Calculated properties

SnZrLa in No. 139
functional: r2SCAN
bare intraband plasma frequency ħω_p: 2.59 eV
minimum unscreened plasma energy over polarizations: 1.53 eV
ħω of the lowest plasmon: 13.42 eV
solar absorptance αs (opaque): 52 %
visible transmittance T_vis at a film thickness of 10 nm: 32 %
bandwidth of hyperbolic dispersion: 0.00 eV

GaAg2AsSe4 in No. 82
functional: r²SCAN+rVV10
me* (∥ ab): 0.69 mₑ
conduction-band effective mass along c: 0.44 mₑ

Cs2Bi2PaTe6 in C2/m
functional: r²SCAN+rVV10
occupation n_5p per Cs atom: 6.0
mean energy of the filled cesium 5p states measured from the valence band edge: -9.47 eV
occupation n_6s per Bi atom: 2.0
mean energy of the filled bismuth 6s states measured from the valence band edge: -11.18 eV
occupation n_6p per Bi atom: 2.5
occupation n_6d per Pa atom: 2.5

GaY2P in No. 63
functional: r2SCAN
ε″ (interband, 3 eV): 10
ε″ (interband, 5 eV): 8.0

Zn4Ag3Mg in No. 71
functional: r2SCAN
electric field gradient Vzz at Mg: -0.54 ×10²¹ V/m²
(Vxx − Vyy)/Vzz at the Mg site: 0.95
absolute value of eQV_zz/h at the magnesium nucleus: 2.62 MHz
highest NQR transition frequency for Mg: 0.698 MHz

TaMn2Na3Se6 in No. 12
functional: r2SCAN
valence-band hole effective mass at an angle of 5° to the reciprocal axis a*: 0.48 mₑ
hole effective mass along [010]: 0.76 mₑ
hole mass 5° off the c-axis: 1.2 mₑ

WIrPt in Imm2, 193Ir Mössbauer spectrum
functional: r2SCAN
iridium isomer shift referenced to metallic iridium: 0.29 mm/s

Ga3KCs2F12 in No. 166
functional: r2SCAN
electric field gradient Vzz at Cs: -4.35 ×10²¹ V/m²
(Vxx − Vyy)/Vzz at the Cs site: 0.00
absolute value of eQV_zz/h at the cesium nucleus: 0.361 MHz
highest NQR transition frequency for Cs: 0.077 MHz
electric field gradient Vzz at K: 1.79 ×10²¹ V/m²
(Vxx − Vyy)/Vzz at the K site: 0.00